Formula; Space group; System; Theory; Remark; Result
WPd4; R-3m; -; DFT (PBEsol); -; electronic density of states near the Fermi level (within about 0.2 eV) 1.203 states/eV per atom
Au3Cu; I4/mmm, No. 139; +2.4% biaxial strain in the (100) plane; r²SCAN+D4; -; "electronic density of states near the Fermi level (within about 0.2 eV) 0.255 states/eV per atom; average v_F 11.98 10⁵ m/s; elastic strain energy 1.404 meV/atom; average in-plane stress (tensile positive) 0.642 GPa"
TaZrWSi6; Fmm2, No. 42; -; HSE06 hybrid DFT; -; electronic density of states near the Fermi level (within about 0.2 eV) 0.172 states/eV per atom
Pd5AgSe; P4/mmm, No. 123; -; DFT (PBEsol); doubtful; electronic density of states near the Fermi level (within about 0.2 eV) 0.493 states/eV per atom